Calculated properties

| formula | case | method | remark | result |
|---|---|---|---|---|
| the gas-phase reaction Mn(OAc)2 → Mn(OAc) + OAc | - | a collision-limit estimate on PBE0-D3(BJ) | not checked against measurements | upper-limit estimate of log10(k_∞ / s⁻¹) at T = 200 °C -30.5; upper-limit estimate of log10(k_∞ / s⁻¹) at T = 300 °C -21.9; upper-limit estimate of log10(k_∞ / s⁻¹) at T = 400 °C -15.8 |
| gas-phase reaction AlCl3(py) → AlCl3 + pyridine | py: pyridine | a collision-limit estimate on CCSD(T)//PBE0-D3(BJ) | not checked against measurements | upper-limit estimate of log10(k_∞ / s⁻¹) at T = 200 °C -0.4; upper-limit estimate of log10(k_∞ / s⁻¹) at T = 300 °C 2.9 |
| the gas-phase reaction Ti(NHtBu)(OMe)3 → Ti(OMe)3 + NHtBu | - | a collision-limit estimate on PBE0-D3(BJ) | not checked against measurements | upper-limit estimate of log10(k_∞ / s⁻¹) at T = 200 °C -13.5; upper-limit estimate of log10(k_∞ / s⁻¹) at T = 300 °C -7.5; upper-limit estimate of log10(k_∞ / s⁻¹) at T = 400 °C -3.3 |
| the gas-phase reaction InMe2(NiPr2) → InMe2 + NiPr2 | - | a collision-limit estimate on CCSD(T)//PBE0-D3(BJ) | not checked against measurements | upper-limit estimate of log10(k_∞ / s⁻¹) at T = 400 °C -0.4 |
| gas-phase reaction V(NtBu)(OMe)3 → V(NtBu)(OMe)2 + OMe | - | a collision-limit estimate on r²SCAN-D4//PBE0-D3(BJ) | not checked against measurements | upper-limit estimate of log10(k_∞ / s⁻¹) at T = 200 °C -19.7; upper-limit estimate of log10(k_∞ / s⁻¹) at T = 300 °C -12.8; upper-limit estimate of log10(k_∞ / s⁻¹) at T = 400 °C -7.9 |
| gas-phase reaction ZrCpCl3 → ZrCpCl2 + Cl | - | a collision-limit estimate on r²SCAN-D4//PBE0-D3(BJ) | not checked against measurements | upper-limit estimate of log10(k_∞ / s⁻¹) at T = 200 °C -34.1; upper-limit estimate of log10(k_∞ / s⁻¹) at T = 300 °C -25.3; upper-limit estimate of log10(k_∞ / s⁻¹) at T = 400 °C -19.0 |
| gas-phase reaction Ta(NMe2) → Ta + NMe2 | - | a collision-limit estimate on CCSD(T)//PBE0-D3(BJ) | not checked against measurements; spin-orbit coupling is treated only roughly; the program warned about an electronic state | upper-limit estimate of log10(k_∞ / s⁻¹) at T = 200 °C -17.6; upper-limit estimate of log10(k_∞ / s⁻¹) at T = 300 °C -11.7; upper-limit estimate of log10(k_∞ / s⁻¹) at T = 400 °C -7.6 |
| gas-phase reaction Sc(SiH3)3 → Sc(SiH3)2 + SiH3 | - | a collision-limit estimate on ωB97M-V//PBE0-D3(BJ) | not checked against measurements; unsure, as CCSD(T) disagrees | upper-limit estimate of log10(k_∞ / s⁻¹) at T = 200 °C -4.8; upper-limit estimate of log10(k_∞ / s⁻¹) at T = 300 °C -0.8; upper-limit estimate of log10(k_∞ / s⁻¹) at T = 400 °C 1.9 |
| gas-phase reaction Mo(CO)5(CNMe) → Mo(CO)4(CNMe) + CO | CNMe: methyl isocyanide | a collision-limit estimate on ωB97M-V//PBE0-D3(BJ) | not checked against measurements | upper-limit estimate of log10(k_∞ / s⁻¹) at T = 200 °C 1.5; upper-limit estimate of log10(k_∞ / s⁻¹) at T = 300 °C 4.5; upper-limit estimate of log10(k_∞ / s⁻¹) at T = 400 °C 6.5 |
| gas-phase reaction Nb(SiH3)F4 → NbF4 + SiH3 | - | a collision-limit estimate on ωB97M(2)//PBE0-D3(BJ) | not checked against measurements | upper-limit estimate of log10(k_∞ / s⁻¹) at T = 200 °C -1.5; upper-limit estimate of log10(k_∞ / s⁻¹) at T = 300 °C 1.9; upper-limit estimate of log10(k_∞ / s⁻¹) at T = 400 °C 4.3 |